Computed values

r2SCAN predicts that the uranium beryllium silicide U4BeSi3 [Cmc2_1] has a density of 11.97 g/cm³, a cohesive energy of 5.23 eV/atom and a states at Fermi level of 1.07 per eV per atom.
r2SCAN+rVV10 gives UCuSb2 [P21/m] a density of 9.86 g/cm³, an energy above competing phases of -3 meV/atom, a cohesive energy of 4.38 eV/atom and a states at Fermi level of 0.44 per eV per atom.
rev-vdW-DF2 predicts that LaSbTe [P4/nmm] has a density of 6.94 g/cm³, an energy above competing phases of 9 meV/atom and a states at Fermi level of 0.20 per eV per atom.
r2SCAN+rVV10 predicts that the copper sulfide CuS2 [C2] has a density of 3.95 g/cm³, an energy above competing phases of 167 meV/atom and a cohesive energy of 3.48 eV/atom. Experiment gives CuS2 (pyrite type, Pa-3) a density of 4.24 g/cm³.